compound; symmetry; method; imaginary part of the film's refractive index at 193 nm; optical constant n of the film at a wavelength of 193 nm; thickness giving an optical density (OD) of 3 at a wavelength of 193 nm [nm]
LiAg6Cd; P4/mmm; r²SCAN, with independent particles; 1.23; 0.94; 91